First-principles data

LAK on r2SCAN geometries run on amorphous-phase InGaZnO4, Zn atom (bonded to 4 O; to 5 O without the defect; 2.56 Å from the defect) at an O vacancy holding one H (charge -1; as H on metal; the missing O was bonded to 1 In and 3 Zn; nearest metals Zn at 1.7 Å, Zn at 1.9 Å, Zn at 2.6 Å, In at 3.1 Å and Ga at 3.3 Å) (remark: such values missed their lab check; a learned potential made the glass; metals trap two of the electrons, and in HSE06 such forms are almost never as stable as charge +1; the sign means little, as η is near 1) finished: electric quadrupole interaction constant C_Q(⁶⁷Zn) = -23.8 MHz
LAK on r2SCAN geometries run on a-In–Ga–Zn–O with cation ratio In:Ga:Zn = 1:1:2, Zn atom (bonded to 4 O; 3.90 Å from the defect) at an O vacancy (charge 0; the missing O was bonded to 1 Ga and 3 Zn; nearest metals Ga at 1.4 Å, Zn at 1.7 Å, Zn at 2.0 Å, Zn at 2.2 Å and In at 2.9 Å) (remark: such values missed their lab check; a learned potential made the glass; the sign means little, as η is near 1) finished: electric quadrupole interaction constant C_Q(⁶⁷Zn) = -20.7 MHz